Computed values

Crystal & Space group & System & Method & Remark & Surface energy [J/m2] & expt. \\
\hline
orthorhombic La1 Mn1 Si2(001) surface & Cmcm & film thickness 6.0 Å & PBEsol & - & 1.56 & - \\
trigonal Ca1 F6 Sr2(11-20) surface & P-3m1 & film thickness 5.9 Å & LDA & - & 0.74 & - \\
AuPt & P4/mmm & (110) surface, 9.9 Å film & EAM (force field) & - & 0.85 & - \\
hexagonal La2O3 & P-3m1 & (10-11) surface, 11.8 Å film & MACE-MPA-0 (machine-learned potential) & - & 1.07 & - \\
3R-LaCuO2(11-20) surface & - & film thickness 5.8 Å & LDA & - & 1.00 & - \\
monoclinic Ba2 La1 Nb1 O6(010) surface & C2/m & film thickness 9.1 Å & PBE & doubtful: it includes the strain energy of another functional's geometry & 1.13 & - \\
hexagonal Al3 Ir1(11-20) surface & P63/mmc & film thickness 8.6 Å & PBE & - & 1.23 & - \\
orthorhombic Al2 N3 Y1(110) surface & Cmc21 & film thickness 5.0 Å & PBE & doubtful: it includes the strain energy of another functional's geometry & 1.51 & - \\
tetragonal ordered RbBr0.5I0.5(110) surface & P4/mmm & film thickness 17.7 Å & PBE+D4 & doubtful: it includes the strain energy of another functional's geometry & 0.12 & - \\
tetragonal Hf2 Pd1(100) surface & I4/mmm & film thickness 6.5 Å & PBEsol & - & 2.21 & - \\
L11 NiCu(10-10) surface & R-3m & film thickness 5.0 Å & SevenNet-l3i5 (machine-learned potential) & - & 1.83 & - \\
hexagonal Co1 Ge1 Mn1(11-20) surface & P63/mmc & film thickness 6.0 Å & PBEsol & - & 1.98 & - \\
α-calcium fluoride(111) surface & - & film thickness 9.2 Å & PET-MAD-S 1.6 (machine-learned potential) & - & 0.50 & surface energy 0.45 J/m² (fluorite, single crystal, (111) face, cleavage) \\
epsilon-Ti2N & P42/mnm & (100) surface, 12.4 Å film & RPBE & doubtful: it includes the strain energy of another functional's geometry & 2.52 & - \\
ZrSi2 & Fddd & (001) surface, 11.2 Å film & r2SCAN & doubtful: it includes the strain energy of another functional's geometry & 1.71 & - \\
TiNbRu4Al2 & R-3m & (11-20) surface, 6.4 Å film & SevenNet-l3i5 (machine-learned potential) & - & 2.20 & - \\
C16 Zr2Ni & I4/mcm & (101) surface, 6.1 Å film & PBE & - & 1.73 & - \\
orthorhombic Hf1 Nb1 O4(100) surface & Pmmn & film thickness 7.1 Å & PW91 & doubtful: it includes the strain energy of another functional's geometry & 0.72 & - \\
orthorhombic Ge1 Mn2 Ru1(100) surface & Ama2 & film thickness 4.1 Å & PBEsol & - & 2.15 & - \\
orthorhombic Cs1 K1 Te3(110) surface & Cmc21 & film thickness 6.9 Å & PW91 & doubtful: it includes the strain energy of another functional's geometry & 0.17 & - \\
BaPtSi3 & I4mm & (100) surface, 8.8 Å film & LDA & doubtful: it includes the strain energy of another functional's geometry & 1.15 & - \\
Pt2GeSi & Pmn21 & (100) surface, 3.6 Å film & LDA & - & 1.23 & - \\
rhombohedral Al1 C1 Si1 Ta1(11-20) surface & R3m & film thickness 4.5 Å & PBEsol & - & 2.20 & - \\
tetragonal Mo1 Ta1 W1(100) surface & I4mm & film thickness 4.8 Å & EAM (force field) & - & 2.64 & - \\